First-principles data

compound & symmetry & theory & remark & energy relative to the Pm-3m structure [meV/atom] \\
\hline
PbHfS$_3$ & No. 167 & AM05 & doubtful: it includes the strain energy of another functional's geometry & -159.2 \\
Pd$_3$Al & No. 225 & rSCAN & doubtful: it includes the strain energy of another functional's geometry & 20.88 \\